| Crystal | System | Method | Remark | Result |
|---|---|---|---|---|
| layer of adsorbed SiCl on Ni/Si-terminated NiSi(010) (lattice parameters b < a < c) | 1.16 nm² cell | rev-vdW-DF2 | not checked against measurements; the surface itself rearranges | average formation energy ΔE$_{form}$ per adsorbed species at 10.4 adsorbates/nm², with gaseous SiH$_4$, HCl and H$_2$ as references -1.33 eV |
| nitrogen incorporated in place of oxygen in the amorphous Ga$_2$O$_3$ network | charge -1, as a nitride ion, with N bonded to Ga at 1.81 Å, Ga at 1.82 Å, Ga at 1.83 Å | r²SCAN | a learned potential made the glass | harmonic wavenumber of the highest localised defect vibration (host immobilised) 850 cm^-1; atoms-in-molecules (AIM) charge on that nitrogen atom -1.61 e |
| the reaction SiHI* → SiH* + I* on Si-terminated MnP-type RhSi(011) (axes b < a < c) | - | rev-vdW-DF2 | not checked against measurements | Δ$_r$E for separately adsorbed species 0.03 eV |
| isolated system of one neutral silicon atom and one neutral lanthanum atom | lowest electronic state found, relative to the separate atoms | scalar-relativistic Hartree-Fock | not checked against measurements | pair interaction energy at an interatomic distance of 0.6 Å 837.6 eV; pair interaction energy at an interatomic distance of 0.7 Å 506.3 eV; pair interaction energy at an interatomic distance of 0.8 Å 321.9 eV; pair interaction energy at an interatomic distance of 0.9 Å 217.6 eV; pair interaction energy at an interatomic distance of 1 Å 153.5 eV; pair interaction energy at an interatomic distance of 1.1 Å 108.8 eV |
| gaseous TeH(tBu) | name: (tert-butyl)hydridotellurium | binary-encounter-Bethe (BEB) theory on Hartree-Fock orbitals with an ωB97M-V threshold | not checked against measurements | maximum total electron-impact ionization cross section 16.2 Å²; electron impact energy at maximum σ$_{ion}$ 66 eV |
| the reaction Al(N(CH3)2)2(EtCp)* → Al(N(CH3)2)2* + (EtCp)* on Al/Ir-terminated IrAl(110) | - | harmonic transition-state theory on r2SCAN+rVV10//rev-vdW-DF2 | the same calculation in rev-vdW-DF2 missed its lab check on barriers | base-10 logarithm of the forward reaction rate constant in s⁻¹ at 200 °C 5.5; base-10 logarithm of the forward reaction rate constant in s⁻¹ at 300 °C 7.0; base-10 logarithm of the forward reaction rate constant in s⁻¹ at 400 °C 8.0; lg(k$_{rev}$/s⁻¹) at 300 °C, site-normalised, unit coverages 3.1; log10 of the reactive uptake coefficient per gas-surface collision at T = 300 °C 0.0 |
| B3 AlSb | hafnium substituting for aluminum | r2SCAN+rVV10 with HSE06 band edges | this method missed its lab check | maximum stable charge state 1 e; lowest thermodynamically stable charge state -1 e |
| interstitial B at the RhAl(110)/O-terminated α-quartz SiO$_2$(0001) interface | most stable interstitial site, one solute atom per 1.25 nm², matched at 10:6 surface cells, rotated by 0°, SiO2 strained by 0.9% and -1.1% | r²SCAN | not checked against measurements; an idealized interface, with no sites tried inside the SiO2; the partner has distorted; a lower structure may exist | segregation energy referenced to an interstitial site in bulk RhAl (negative values favor segregation) -4.96 eV |
| wet chemical oxidation of the Si-Si bond of SiH(SiH$_3$)$_2$-SiH$_3$ (Si cluster model) with aqueous H$_2$O$_2$ | 3 further explicit waters, etchant at 1 mol/L, multistep oxidation | PBE0-D3(BJ)/SMD//B3LYP-D4 | this method missed its lab check; the change with temperature is unreliable | log10 of the per-bond transition state theory rate in s⁻¹ at 80 °C in 1 M etchant -6.4 |
| amorphous InGaZnO$_4$ | Ga atom (bonded to 4 O; 3.58 Å from the defect) at interstitial H (charge +1; as a hydroxyl; nearest metals Zn at 2.5 Å, Zn at 2.5 Å, In at 2.6 Å, Zn at 2.7 Å and Ga at 3.1 Å) | r²SCAN | such values missed their lab check; a learned potential made the glass; includes a lasting rearrangement of the glass | quadrupole interaction constant C_Q of the ⁷¹Ga nucleus 16.5 MHz; asymmetry parameter of the nuclear quadrupole interaction 0.60 |
| c-Si | migration of the zirconium interstitial, path: the lowest for long-range travel, charge +1 | r²SCAN | a change of spin could lower the barrier | E$_{mig}$ 2.49 eV |
| a-InGaZnO (In:Ga:Zn = 2:1:1) | In atom (bonded to 6 O; 3.91 Å from the defect) at an O vacancy (charge 0; the missing O was bonded to 1 In, 1 Ga and 1 Zn; nearest metals Zn at 1.5 Å, Ga at 1.7 Å, In at 2.1 Å, Ga at 2.9 Å and Zn at 3.5 Å) | r²SCAN | not checked against measurements; a learned potential made the glass; with the core hole its sign may differ | initial-state In 1s core-level binding energy shift relative to the In average in the defect-free film -0.74 eV; defect-induced initial-state shift in the In 1s binding energy of the same atom -0.14 eV |
| the intrinsic stacking fault on (111) in a random fcc Cu0.917Au0.083 alloy | without segregation | PBEsol on r2SCAN geometries | the same calculation in r2SCAN missed its lab check | fault energy per unit area 47.6 mJ/m² |
| amorphous GaZnO_x (Ga/Zn = 1/1) | Ga atom (neighbours O at 1.82, 1.84, 1.84 and 1.95 Å; nearest metal Ga at 2.89 Å; 3.9 Å from the defect) at an O vacancy (charge +1; the missing O was bonded to 2 Ga and 1 Zn; nearest metals Ga at 1.8 Å, Zn at 2.0 Å, Ga at 2.7 Å, Ga at 3.5 Å and Ga at 3.6 Å) | HSE06 on r2SCAN geometries | a learned potential made the glass; this form is never the stable one in HSE06 | integrated s spin density within the atom's PAW sphere 0.001 electrons; p-orbital spin population in the atom's PAW sphere -0.001 electrons; spin-up minus spin-down d occupation in the atom's PAW sphere 0.001 electrons |
| wurtzite AlN | cobalt substituting for aluminum, neutral, 4 unpaired electrons, 1e20 defects/cm³ | r2SCAN + T-matrix and Boltzmann transport | this method missed its lab check; leaves out scattering by the defect's spin or reorientation | mean rate of pure mass-difference scattering of phonons by defects at 2 THz 0.18 ns⁻¹; mean rate of pure mass-difference scattering of phonons by defects at 3 THz 1.1 ns⁻¹; mean rate of pure mass-difference scattering of phonons by defects at 4 THz 4.8 ns⁻¹; mean rate of pure mass-difference scattering of phonons by defects at 6 THz 72 ns⁻¹; mean rate of pure mass-difference scattering of phonons by defects at 8 THz 55 ns⁻¹; mean rate of pure mass-difference scattering of phonons by defects at 12 THz 45 ns⁻¹ |
| amorphous Si$_3$N$_4$ with surface densities of 4.3 NH$_2$ and 4.3 NH per nm² | reaction Mo(CO)6 → MoC6O6(NH2)* (in which the surface's Si-N bond parts, with what it took from the surface in brackets) at a full inhibitor layer of 2,2,6,6-tetramethyl-3,5-heptanedione (enol) (bound by Hthd + NH2* → C11H19O2* + NH3; 1.7 per nm²), 1.16 nm² cell, gas at 10 Pa | transition-state theory on ωB97M-V//r2SCAN+rVV10 | not checked against measurements; from a constrained structure, not a true saddle; its edge-sharing tetrahedra may be unusually reactive; one patch of a glass that a learned potential made; the slab has a lower form; with estimated vibrations | log10 of the forward rate constant from the adsorbed state (s⁻¹) at 250 °C -33.3 |
| O-transfer step from adsorbed CCO to the W(110) surface, CCO* → C2* + O* | - | harmonic transition-state theory on optB88-vdW//rev-vdW-DF2 | the same calculation in rev-vdW-DF2 missed its lab check on barriers | base-10 logarithm of the forward reaction rate constant in s⁻¹ at 200 °C 6.7; base-10 logarithm of the forward reaction rate constant in s⁻¹ at 300 °C 7.8; base-10 logarithm of the forward reaction rate constant in s⁻¹ at 400 °C 8.5; lg(k$_{rev}$/s⁻¹) at 300 °C, site-normalised, unit coverages -12.1 |
| w-AlN:In with In at 8.33% of cation sites, filling adjacent (0001) cation layers successively | stress-free, Al44In4N48 cell | r2SCAN+rVV10 | - | basal-plane static dielectric constant at fixed strain 8.10; clamped static relative permittivity along the c axis 9.40 |
| amorphous SiO2 with 1.4 free OH per nm² | etch step (*O)3SiF + HCl(g) → (*O)2SiClF + *OH (HCl breaking the Si-O back bond), at the Si that starts bonded to F at 1.58, O at 1.63, O at 1.63 and O at 1.65 Å, whose 1.65 Å bond breaks, 1.45 nm² cell | transition-state theory on r2SCAN+rVV10 | this method missed its lab check on barriers; one patch of a glass that a learned potential made; one site of one small amorphous model; other bonds change too; the surface is metastable, as it has a lower form | log10 of the rate of passage through the TS in s⁻¹ per free site from the gas-phase reactant at 1 Torr and 25 °C -13.8; log10 of the rate of passage through the TS in s⁻¹ per free site from the gas-phase reactant at 1 Torr and 250 °C -7.0; log10 of the rate of passage through the TS in s⁻¹ per free site from the gas-phase reactant at 1 Torr and 600 °C -3.2; log₁₀[k(25 °C)/s⁻¹] for reaction from the adsorbed complex -11.3; log₁₀[k(250 °C)/s⁻¹] for reaction from the adsorbed complex -1.2; log₁₀[k(600 °C)/s⁻¹] for reaction from the adsorbed complex 4.1 |
| bare MgO(100) | reaction Mg* + 2 Hhfac(g) → Mg vacancy holding 2 H + Mg(hfac)2(g) at a top Mg atom (originally bonded to 5 O), 1.41 nm² cell | RPBE//r2SCAN+rVV10 | r2SCAN+rVV10 missed its lab check on which materials etch | ΔE$_{overall}$ per atom removed -0.34 eV |
| otherwise H-passivated 4H-SiC(000$\bar{1}$) | reaction SiCl2(g) → SiCl2* (addition to dangling bonds; the Si atom bridges the two sites) at two neighbouring top atoms (bare C and bare C), 0.98 nm² cell | HSE06-D3(BJ)//r2SCAN+rVV10 | not checked against measurements | E(product) − E(separated reactants) -4.46 eV |
| interstitial O$_2$ in amorphous Ga-Zn-O (Ga:Zn = 2:1) | at a site beside a void where it rests at charge 0 as a triplet O2 molecule, with O bonded to Zn at 2.44 Å, and O bonded to no metal | HSE | a learned potential made the glass; not checked against measurements, and a related check on crystals missed; one site in one model | (0/2−) thermodynamic transition level below the conduction band edge 0.81 eV; (0/1−) thermodynamic transition level below the conduction band edge 0.92 eV; (1−/2−) thermodynamic transition level below the conduction band edge 0.70 eV |
| Σ67 (337)[1-10] symmetric tilt grain boundary in fcc Ag | - | PBEsol + Landauer transport | the same calculation in r2SCAN missed its lab check; a lower structure may exist; may depend on the cell's size; the boundary changed form in its last relaxation | areal resistance 0.0936 fΩ m²; average probability of electron reflection 7.52 %; G/A (Landauer) 0.8027 ×10¹⁵ S/m² |
| hydroxylated α-Al$_2$O$_3$(0001) with 15.3 bridging OH/nm², after adsorption of 2.9 HF/nm² | 1.37 nm² cell | r2SCAN+rVV10 | a rebuilt layer, which a real surface needn't reach | mean Bader charge before modification of surface Al bonded to 1 F of the added atoms 2.60 e; mean atoms-in-molecules (AIM) Bader charge after the modification for surface Al having 1 added F in its coordination shell 2.60 e; ⟨d(Al–O)⟩ of the intact back bonds before modification for surface Al bonded to 1 of the added F atoms 1.897 angstrom; average backbond length to O after the modification for surface Al bound to 1 of the added F (intact backbonds only) 1.884 angstrom |